We ran PBEsol on HSE06 geometries on O on N's site next to a vacancy of Ga in wurtzite GaN (P63mc) (charge +1, spin 3/2, about Cs symmetry, nucleus: Ga with 4 N at 1.93 to 1.94 Å, 1.93 Å from the atom with the most spin, mean of 2 alike, the lower in isotropic coupling's size of 2 such) (remark: a state with opposed spins is lower; the ground state is unsure; the isotropic part lacks core polarization) and found that its isotropic ⁶⁹Ga hyperfine coupling a is -30.8 MHz and its axial ⁶⁹Ga hyperfine coupling b (A∥ = a + 2b) is -0.62 MHz.
We ran HSE06 on Li on Zn's site next to Si on Ga's site in InGaZnO4 (P2/m) (Ga and Zn ordered in rows, charge +1, spin 1/2, about C1 symmetry, nucleus: Ga with 5 O at 1.87 to 2.08 Å, 1.92 Å from the atom with the most spin) (remark: the isotropic part lacks core polarization) and found that its isotropic ⁶⁹Ga hyperfine coupling a is -82.2 MHz and its axial ⁶⁹Ga hyperfine coupling b (A∥ = a + 2b) is -1.08 MHz.
When interstitial O next to interstitial O in beta-Ga2O3 (C2/m) (charge -1, spin 1/2, about Ci symmetry, nucleus: Ga with 6 O at 1.92 to 2.08 Å, 4.4 Å from the atom with the most spin, mean of 2 alike) is calculated with DD-PBE0 on HSE06 geometries (remark: this charge is never the stable one; the isotropic part lacks core polarization), the isotropic ⁶⁹Ga hyperfine coupling a is 5.47 MHz and the axial ⁶⁹Ga hyperfine coupling b (A∥ = a + 2b) is 0.96 MHz.
When an arsenic-on-gallium antisite defect (AsGa) in zincblende gallium(III) arsenide (No. 216) (charge +1, spin 1/2, about Td symmetry, nucleus: Ga with 4 As at 2.45 to 2.46 Å, 4.63 Å from the atom with the most spin, mean of 12 alike) is calculated with DD-PBE0 on HSE06 geometries (remark: the isotropic part lacks core polarization), the isotropic ⁶⁹Ga hyperfine coupling a is -0.89 MHz and the axial ⁶⁹Ga hyperfine coupling b (A∥ = a + 2b) is -0.09 MHz.